Calculated properties

## Cs₂RbAg₃As₂ (cesium rubidium silver arsenide) (space group R3̄m)
WC results
ΔHf: -0.39 eV per atom

## SbAs₂Se₆ (space group C2/c)
PBEsol results
ΔHf: -0.06 eV per atom

## Fe5Ge (space group P-3m1)
SOGGA results
remark: doubtful: it includes the strain energy of another functional's geometry
ΔHf: -0.14 eV per atom

## In₂AlP₃ (indium aluminum phosphide) (space group Cmc2₁)
vdW-DF3-opt1 results
remark: doubtful: it includes the strain energy of another functional's geometry
ΔHf: -0.33 eV per atom

## Zr-Fe-Pt compound Zr₈Fe₃Pt (space group C222)
MACE-MPA-0 (machine-learned potential) results
ΔHf: -0.28 eV per atom

## SnSi₆C (space group Cm)
TM results
remark: doubtful: it includes the strain energy of another functional's geometry
ΔHf: 0.18 eV per atom

## MgCdZn₂O₄ (magnesium cadmium zinc oxide) (space group I4̄m2)
MACE-MPA-0 (machine-learned potential) results
ΔHf: -1.65 eV per atom

## Lu₄As₂SbBi (space group P2/m)
r2SCAN results
ΔHf: -1.36 eV per atom

## In₃GaAs₂Sb₂ (space group Amm2)
GAM results
ΔHf: -0.09 eV per atom

## Ti4C3Sb (space group P63/mmc)
r2SCAN results
ΔHf: -0.93 eV per atom

## HgZn₂S₃ (mercury zinc sulfide) (space group Pmm2)
LDA results
remark: doubtful: it includes the strain energy of another functional's geometry
ΔHf: -0.62 eV per atom

## SiO2 (space group P21/c)
r2SCAN results
ΔHf: -3.01 eV per atom
measured: SiO2 (α-quartz, P3121): formation enthalpy -217 kcal/mol, or -3.137 eV/atom (298 K)